DFT results

PBEsol run on monoclinic Ga2O3, Ti_Ga defect, octahedral Ga site, +1 charge state finished: distance from Ti to O (the 2 nearest O) = 1.88 Å, stretching force constant between Ti and O (the 2 nearest O) = 10.2 eV/Å², distance from Ti to O (the 3rd nearest O) = 1.92 Å, stretching force constant between Ti and O (the 3rd nearest O) = 7.1 eV/Å², distance from Ti to O (the 4th nearest O) = 2.02 Å, stretching force constant between Ti and O (the 4th nearest O) = 3.6 eV/Å²